We ran r2SCAN+rVV10 on a neutral Ge-on-Si antisite in Ge3SiO8 in C2/m (48-atom cell, from the pure elements) (remark: doubtful: it includes the strain energy of another functional's geometry) and found that its formation enthalpy is 3.07 eV.
When a neutral Al vacancy (site 1 of 3) in Ga2Al3AsSb4 in Cm (30-atom cell, from the pure elements) is calculated with PBEsol (remark: doubtful), the formation enthalpy is 2.09 eV.
We ran PET-MAD-S 1.6 (machine-learned potential) on a neutral Au vacancy (site 3 of 3) in Y3Au4 in R-3 (28-atom cell, Au-rich) and found that its formation enthalpy is 1.97 eV.
When a neutral Se antisite on the Mo site (SeMo) (site 1 of 3) in WMo3Se8 in Pmm2 (24-atom cell, from the pure elements) is calculated with rev-vdW-DF2, the formation enthalpy is 5.04 eV.
When a neutral O-site vacancy (VO) (next to 2 Si) in TiSiO4 in P-6m2 (36-atom cell, from the pure elements) is calculated with PBEsol (remark: doubtful: it includes the strain energy of another functional's geometry), the formation enthalpy is 5.49 eV.
We ran MACE-MPA-0 (machine-learned potential) on neutral O at an interstitial site (O_{i}) in PbCdSSe in R3m (28-atom cell, from the pure elements) (remark: doubtful: it includes the strain energy of another functional's geometry) and found that its formation enthalpy is -0.76 eV.
When a neutral S-site vacancy (VS) (site 1 of 2) in Sn3S2Se4 in P3m1 (36-atom cell, from the pure elements) is calculated with PET-OMat-S+D3(BJ) (machine-learned potential), the formation enthalpy is 1.63 eV.
We ran AM05 on neutral N at an interstitial site (N_{i}) in D022 VAl3 (36-atom cell, V-rich) (remark: doubtful: it includes the strain energy of another functional's geometry) and found that its formation enthalpy is 0.06 eV.
When a neutral Y vacancy in YIn3N4 in Pm-3m (32-atom cell, from the pure elements) is calculated with LDA (remark: doubtful: it includes the strain energy of another functional's geometry), the formation enthalpy is 10.15 eV.
When a neutral Cu vacancy (site 2 of 2) in Cu6ZnGe in P-6m2 (24-atom cell, from the pure elements) is calculated with PBEsol, the formation enthalpy is 0.74 eV.
When a neutral Br-site vacancy (VBr) in B1 RbBr (32-atom cell, Br-rich) is calculated with PBE (remark: doubtful: it includes the strain energy of another functional's geometry), the formation enthalpy is 5.05 eV.
When a neutral Ti-site vacancy (VTi) in tetragonal SrTiO3 in I4/mcm (40-atom cell, from the pure elements) is calculated with MACE-MPA-0 (machine-learned potential), the formation enthalpy is 14.45 eV.
When a neutral Si-site vacancy (VSi) (6-fold site) in Ge2SiN4 in R3m (28-atom cell, from the pure elements) is calculated with MACE-MPA-0 (machine-learned potential), the formation enthalpy is 8.89 eV.
We ran PBE on neutral C at an interstitial site (C_{i}) in TaNbN in P3m1 (27-atom cell, from the pure elements) (remark: doubtful: it includes the strain energy of another functional's geometry) and found that its formation enthalpy is 0.11 eV.
We ran BLYP on neutral Li at an interstitial site (Li_{i}) in Cd5ZnS3Se3 in P3m1 (48-atom cell, from the pure elements) (remark: doubtful: it includes the strain energy of another functional's geometry) and found that its formation enthalpy is -0.22 eV.
When a neutral N-site vacancy (VN) (site 4 of 4) in Ge3Si3N8 in Imm2 (28-atom cell, from the pure elements) is calculated with r2SCAN, the formation enthalpy is 4.70 eV.
We ran PW91 on a neutral vanadium-site vacancy (v_{V}) in VMoN2 in P-6m2 (32-atom cell, from the pure elements) (remark: doubtful: it includes the strain energy of another functional's geometry) and found that its formation enthalpy is 2.85 eV.
When the neutral Ga self-interstitial (Ga_{i}) in Ga2AsSb in P3m1 (36-atom cell, from the pure elements) is calculated with PBEsol, the formation enthalpy is 1.33 eV.
We ran r2SCAN on a neutral Pt-site vacancy (VPt) in PtCoFe6 in R-3m (32-atom cell, from the pure elements) (remark: doubtful: it includes the strain energy of another functional's geometry) and found that its formation enthalpy is 2.63 eV.
When a neutral Ga interstitial in Al3GaAs4 in P-43m (32-atom cell, from the pure elements) is calculated with r2SCAN (remark: doubtful: it includes the strain energy of another functional's geometry), the formation enthalpy is 3.39 eV.
We ran PBE on a neutral Ge vacancy (next to 3 Si and 1 Sn) in SnSiGe2 in R3m (28-atom cell, from the pure elements) and found that its formation enthalpy is 1.45 eV.
We ran PBE+D3(BJ) on a neutral Mo interstitial in NbW2MoSe8 in Pmm2 (24-atom cell, from the pure elements) and found that its formation enthalpy is 1.58 eV.
When the neutral Ca self-interstitial (Ca_{i}) in KCaCO3F in P-6m2 (28-atom cell, from the pure elements) is calculated with r2SCAN+rVV10 (remark: doubtful: it includes the strain energy of another functional's geometry), the formation enthalpy is 1.18 eV.
We ran PBEsol on a neutral C-site vacancy (VC) in Ti2CN in Pmmn (32-atom cell, from the pure elements) and found that its formation enthalpy is 0.89 eV.